PBEsol run on Cu3 K1 P2 Rb2 (space group R-3m) finished: hole conductivity effective mass (directional harmonic mean) = 1.100 m0, polycrystalline shear modulus in the Voigt-Reuss-Hill approximation = 9.50 GPa, isotropic Young's modulus in the Voigt–Reuss–Hill (VRH) scheme = 25.54 GPa, C11 = 43.32 GPa, C12 = 12.85 GPa, C13 = 21.26 GPa
r2SCAN+rVV10 run on rhombohedral CrCl₃, 2D form, 2 layers finished: hole conductivity effective mass (directional harmonic mean) = 2.587 m0, maximum spin magnetic moment on a single atom = 2.955 μ_B
PBEsol run on Sc2Zn2O5 (space group P-3m1) finished: hole conductivity effective mass (directional harmonic mean) = 1.284 m0, C11 = 233.7 GPa, C12 = 109.9 GPa, C13 = 1.46 GPa, C33 = 4.22 GPa
HSE06 run on ordered CrSeCl₀.₅I₀.₅ (space group Pmm2) finished: hole conductivity effective mass (directional harmonic mean) = 0.465 m0, maximum spin magnetic moment on a single atom = 3.144 μ_B
PBEsol run on scheelite-type SrCrO₄ finished: hole conductivity effective mass (directional harmonic mean) = 2.870 m0, polycrystalline shear modulus in the Voigt-Reuss-Hill approximation = 31.24 GPa, isotropic Young's modulus in the Voigt–Reuss–Hill (VRH) scheme = 82.39 GPa, C11 = 119.8 GPa, C12 = 57.82 GPa
WC run on Al1 Fe4 Si2 V1 (space group R-3m) (remark: doubtful: the gap is so narrow that the bands may be inverted) finished: hole conductivity effective mass (directional harmonic mean) = 0.346 m0
r²SCAN run on Cd2 S2 Se1 Te3 Zn4 (space group Cm) finished: hole conductivity effective mass (directional harmonic mean) = 0.262 m0, ΔH_mix relative to CdZn₂STe₂ (P3m1) and CdZn₂SSe₂ (P3m1) = 5.625 meV/atom
r²SCAN run on Bi2LaAlO6 (space group R3) (remark: doubtful) finished: hole conductivity effective mass (directional harmonic mean) = 2.434 m0
MGGAC run on Cl6 Cs1 Sn1 Y1 (space group P312) (remark: doubtful) finished: hole conductivity effective mass (directional harmonic mean) = 7.715 m0
PBEsol run on Ir1 K1 Te2 (space group C2/m) (remark: doubtful) finished: hole conductivity effective mass (directional harmonic mean) = 1.103 m0
MS0 run on B2 Ga2 In1 N5 (space group P1) (remark: doubtful) finished: hole conductivity effective mass (directional harmonic mean) = 1.181 m0
r²SCAN run on Ga5NPAs3 (space group Cm) (remark: doubtful: the gap is so narrow that the bands may be inverted) finished: hole conductivity effective mass (directional harmonic mean) = 0.096 m0
TASK run on In2 N3 Sc1 (space group P3m1) (remark: doubtful) finished: hole conductivity effective mass (directional harmonic mean) = 0.730 m0
PBEsol run on Pb2SrCaTe4 (space group P2/m) finished: hole conductivity effective mass (directional harmonic mean) = 0.283 m0, polycrystalline shear modulus in the Voigt-Reuss-Hill approximation = 22.94 GPa, isotropic Young's modulus in the Voigt–Reuss–Hill (VRH) scheme = 58.03 GPa, highest zone-center phonon frequency of the computed cell = 160.8 cm-1, isotropic Poisson ratio (VRH) = 0.265, vL (polycrystal) = 3.329 km s⁻¹
MS1 run on Ca1 N2 Si1 (space group I-42d) finished: hole conductivity effective mass (directional harmonic mean) = 1.347 m0
r²SCAN run on InGaSe3 (space group Cc) finished: hole conductivity effective mass (directional harmonic mean) = 0.392 m0